Simulation summary

1. Ru (space group P63/mmc, hexagonal), open ledge with line direction [1-100] on the (0001)-oriented surface, unreconstructed monatomic steps, vicinal (11-28) surface, terrace width 5.4 Å, averaged over the two alternating steps and over Ru atoms with coordination number 11 (cutoff 3.15 Å): PBEsol outward relaxation perpendicular to the vicinal surface relative to the bulk-terminated position 0.04 Å, average relative bond-length change Δd/d_bulk -0.3 %, mean energy of the filled d states (EF set to zero) -3.16 eV
2. the reaction Ni(dmap)2(g) + 1/2 Si2H6(g) → NiSi(s) + 2 CH3N(CH3)CH2C(CH3)O(g) + 5/2 H2(g), dmap: 1-dimethylamino-2-propoxide: ωB97M(2) with measured sublimation enthalpies and rev-vdW-DF2's formation energy of the solid (remark: the same calculation in ωB97M-V missed its lab check) reaction enthalpy at 298 K 0.34 eV
3. c-BN, C replacing B, charge state +1, free-carrier scattering neglected, defect concentration 1 × 10²⁰ cm⁻³, T = 300 K, RTA: HSE06 (partly with r2SCAN force constants) + T-matrix and Boltzmann transport (remark: the same calculation in r2SCAN missed its lab check on dopants that give free carriers; the defect's scattering is probably a little low) frequency at which the cumulative κL reaches 50% of its total 10 THz, phonon mean free path ℓ at which the normalised accumulated κ is 50% 330 nm
4. α-cristobalite SiO2(101) with 4.9 single silanols per nm², band of the antisymmetric N-C stretch of CH3 bonded to N (mixed with the rock of CH3 bonded to N; the higher in wavenumber of 2 such; one mode per cell) at the reacting site before the step O-Hf(C5H5)(NMe2)2* → O-HfH(C5H5)(NMe2)* + MeN=CH2 (earlier: HfCp(NMe2)3 binds at O-H and loses NMe2 as HNMe2), 1.6 nm² cell: PBEsol (remark: not checked against measurements; rough, from few k-points) sum of the two in-plane components of the infrared intensity per cell 13 km/mol
5. Si-doped wurtzite Al0.75Sc0.25N with Si on 6.25% of cation sites and charge-compensating vacancies on 2.08% of cation sites, zero pressure, one Al32Sc12Si3N48 SQS: LDA longitudinal acoustic velocity along c (open circuit) 8.98 km s⁻¹
6. gas-phase dissociative ionization e⁻ + AsCl2(OEt) → AsCl(OEt)⁺ + Cl + 2 e⁻: r2SCAN-D4//ωB97X-D3(BJ) (remark: not checked against measurements) 0 K thermochemical threshold energy 11.03 eV
7. GaP (space group F-43m, cubic), nickel interstitial at the P-core 30-degree Shockley partial, Burgers vector 1/6⟨112⟩, line along ⟨110⟩, glide plane (111), core structure: glide set, with its core atoms paired along the line, one defect per 15.4 Å of line: HSE06 on r2SCAN geometries (remark: the same calculation in r2SCAN missed its lab check in Si; includes the potential of a charged line, which depends on the cell) defect–dislocation binding energy at midgap EF, q = -1 at the core and q = 0 in the bulk, positive for attraction 1.01 eV
8. gas-phase reaction [Ti(vinyl)4]2 → 2 Ti(vinyl)4: PBE0-D3(BJ) (remark: not checked against measurements) enthalpy change of dissociation at 298 K 41.0 kJ/mol, ΔrS(298 K, 1 bar) 268 J/(mol K)
9. gas-phase dissociative ionization e⁻ + SnMe2(vinyl) → SnMe(vinyl)⁺ + CH3 + 2 e⁻: r2SCAN-D4//ωB97X-D3(BJ) (remark: not checked against measurements) 0 K thermochemical threshold energy 9.11 eV
10. splitting of a free ZrH2 molecule into neutral ZrH and H fragments: ωB97M-V//ωB97X-D3(BJ) (remark: not checked against measurements; a ground state's spin is unsure) ΔE_diss(0 K) 3.05 eV
11. bond-breaking step CH3OH* → CH2OH* + hydrogen adatom on rhodium (111) with a preadsorbed CH2CHCH2 density of 3.0 nm⁻², in-plane cell area 1.01 nm²: r2SCAN+rVV10//rev-vdW-DF2 (remark: not checked against measurements; the slab's lower magnetic state isn't used) ΔEr (each adsorbed species calculated separately) -0.26 eV
12. gaseous SiH(OMe), name: hydrido(methoxo)silicon: binary-encounter-Bethe (BEB) theory on Hartree-Fock orbitals with an ωB97M-V threshold (remark: not checked against measurements) total electron-impact ionization cross section at the peak 7.98 Å², electron impact energy at maximum σ_ion 70 eV
13. P42/nmc Hf0.5Zr0.5O2 containing 12.5 cation% Mo and compensating cation vacancies on 6.25% of the cation sites, zero pressure, one Zr14Hf12Mo4O64 SQS: PBEsol (remark: not checked against measurements; the tetragonal cell is distorted, and is tetragonal only on average) average high-frequency dielectric constant ε∞ 5.57
14. amorphous In-Zn oxide (In:Zn = 1:3), Zn atom (neighbours O at 1.95, 1.96, 2.04 and 2.25 Å; nearest metal Zn at 2.64 Å; 1.75 Å from the defect) at an O vacancy (charge +1; the missing O was bonded to 2 In and 1 Zn; nearest metals Zn at 1.8 Å, In at 2.2 Å, In at 2.3 Å, Zn at 3.2 Å and Zn at 3.3 Å): LAK on r2SCAN geometries (remark: not checked against measurements; a learned potential made the glass; it may ionize in a larger cell; the isotropic part lacks core polarization; this form is never the stable one in HSE06) a_iso(⁶⁷Zn) 3.7 MHz, ⁶⁷Zn hyperfine principal value (smallest in magnitude) -1.2 MHz, ⁶⁷Zn hyperfine tensor eigenvalue of second-largest magnitude 2.5 MHz, ⁶⁷Zn hyperfine tensor eigenvalue of greatest magnitude 9.8 MHz
15. aqueous cleavage of the Si-Ge bond of Si(OSiH3)(GeH3)2-GeH3 (a cluster model of SiGe under its native oxide) by HF, extra explicit waters: 3, etchant: 1 M, mechanism: associative, path: alternative to the lowest found: ωB97M-V/SMD//B3LYP-D4 (remark: this method missed its lab check; ωB97M-V's barriers for Ge and SiGe are far above those from measured etch rates) Gibbs free energy barrier at 25 °C (largest rise from the reactants or any preceding minimum) 77.9 kJ/mol
16. on Ir(211), the step BH2OC(CH3)(CHC(CH3)(O))(a) → acac(a) + BH2(a), acac: acetylacetonate: rev-vdW-DF2 (remark: this method missed its lab check; the barrier may be far too high, as the path may not begin at the reactant's lowest pose; the saddle is mainly another motion than the bond's breaking; further bonds break past the saddle) transition-state energy relative to the gas-phase reactant -1.89 eV
17. SiC (space group P63mc, hexagonal), C_Si substitutional defect at a (0001) double Shockley SF (DSSF) with (6,2) stacking, 4H stacking, Zhdanov indices ordered towards the Si face, total charge 0 e: r2SCAN (VASP) relaxation volume far from the fault -9.7 Å³
18. gaseous N2H, name: diazenyl radical: B2GP-PLYP-D3(BJ)//ωB97X-D3(BJ) (remark: not checked against measurements) VDE of the anionic complex of weakly interacting fragments 0.56 eV
19. bare tungsten(110), reaction AlMe2(OiPr) → AlC4H10O* + CH3* (AlMe2(OiPr) = isopropoxodimethylaluminium) at a full inhibitor layer of (dimethylamino)trimethylsilane (bound by SiMe3(NMe2) → SiC5H14N* + ½ H2; 2.0 per nm²), less one molecule per cell,, 1.48 nm² periodic slab, gas held at 10 Pa: transition-state theory on optB88-vdW//r2SCAN+rVV10 (remark: not checked against measurements; from a constrained structure, not a true saddle; the product can fall back, so it assumes a further step that takes 1 s; with estimated vibrations) log10 of the net rate per site in s⁻¹ at 150 °C, ignoring competing reactions -0.3, log10 of the net rate per site in s⁻¹ at 250 °C, ignoring competing reactions -0.3, log10 of the net rate per site in s⁻¹ at 350 °C, ignoring competing reactions -0.2
20. one Ar atom on free-standing graphene with a six-atom hole (one ring), at the vdW adsorption minimum: RPBE-D3(0) on r2SCAN+rVV10 geometries size of the largest atomic moment that opposes the main one (in its PAW sphere) 0.52 μB, size of the largest atomic moment (in its PAW sphere) 0.52 μB
21. Ni at the coincidence interface of Rh(111) with β-Si3N4(0001), one solute atom per 1.56 nm², matched at 25:3 surface cells, rotated by 30°, Si3N4 strained by 2% and 2%: RPBE (remark: not checked against measurements; an idealized interface, with no sites tried inside the Si3N4) minimum segregation energy over all sites, relative to a substitutional site in bulk Rh (negative if bound) -0.30 eV
22. alpha-Al2O3 (space group R-3c), Se on O's site, net spin 1 μB at charge +3 and 0 μB at charge +2, in a metastable form at charge +3 and +2: HSE06 (remark: one charge is never the lowest (negative U); such values missed their lab check) Franck–Condon relaxation energy in charge state +3 after a vertical transition from charge state +2 1.98 eV, Franck–Condon relaxation energy in charge state +2 after a vertical transition from charge state +3 2.27 eV
23. low-density non-crystalline InGaZnO4 (mass density 4.75 g/cm³), O atom (bonded to 1 In, 1 Ga and 1 Zn; 3.49 Å from the defect) at interstitial H (charge +1; as a hydroxyl; nearest metals Ga at 2.6 Å, In at 2.8 Å, Ga at 2.9 Å, Zn at 3.0 Å and Zn at 3.4 Å): r²SCAN (remark: such values missed their lab check; a learned potential made the glass) ¹⁷O NMR quadrupolar coupling parameter C_Q 4.77 MHz, EFG asymmetry parameter η 0.52
24. Sc-doped rocksalt AlN with 20.8% of the cation sites substituted, zero pressure, one Al38Sc10N48 SQS: HSE06 on r2SCAN+rVV10 geometries (remark: this method missed its lab check) computed band gap (counting any defect levels) 3.18 eV